Computed values

one Au interstitial in carbon-doped oxide (SiCOH) with one in four bridges being CH2, charge 0, mean over cells' lowest sites by r²SCAN (remark: this method missed its lab check; the glass is a bond-switching model) => NN distance around Au 2.37 Å
BAs (F-43m), Au on B's site at the B core of the 30° Shockley partial, Burgers vector 1/6⟨112⟩, line along ⟨110⟩, glide plane (111), core structure: glide set, with its core atoms paired along the line, one defect per 13.5 Å of line by r²SCAN => shortest interatomic distance to Au at the core in charge state 0 2.38 Å, Löwdin atomic charge of Au at the dislocation core (defect charge state 0) 0.71 e, lowest-energy site to core center distance (q = 0) 2.9 Å, percentage excess in Voronoi volume, in the pristine core, at its preferred site in charge state 0 6.6 %